DFT results

Zr₆PtPd in I4/mmm, No. 139 by HSE06 hybrid DFT (remark: doubtful: it includes the strain energy of another functional's geometry) => E_form -0.49 eV/atom
BaSrLa₂F₁₀ in I4/mmm, No. 139 by r2SCAN meta-GGA => E_form -4.36 eV/atom
Cu2CdSiTe4 in Aem2 by OFR2 (remark: doubtful: it includes the strain energy of another functional's geometry) => E_form -0.11 eV/atom
Mg₃ZnGa₂P₂N₈ in P1, No. 1 by PET-OMAD-S+D3(BJ) (machine-learned potential) => E_form -0.91 eV/atom
Ti₂TaMo₃ in P4mm, No. 99 by PET-OMAD-S (machine-learned potential) => E_form -0.12 eV/atom
Mg₃RhPt₂In₃ in P6̄2m, No. 189 by DFT-LDA (remark: doubtful: it includes the strain energy of another functional's geometry) => E_form -0.55 eV/atom
Zr₄ZnIn in C2/m, No. 12 by r2SCAN meta-GGA => E_form -0.23 eV/atom
Ta₅Tl₃ in Cmmm, No. 65 by optB88-vdW (remark: doubtful: it includes the strain energy of another functional's geometry) => E_form 0.54 eV/atom
CaAg₂SnS₄ in I4̄2m, No. 121 by HSE06 hybrid DFT => E_form -0.80 eV/atom
Sr₂Ag₂In in P4/mbm, No. 127 by r2SCAN meta-GGA => E_form -0.35 eV/atom
IrCo₂Al₄ in R3̄m, No. 166 by r2SCAN meta-GGA => E_form -0.56 eV/atom
ZrRh₅Al₄ in P4/mmm, No. 123 by DFT (PBEsol) => E_form -1.03 eV/atom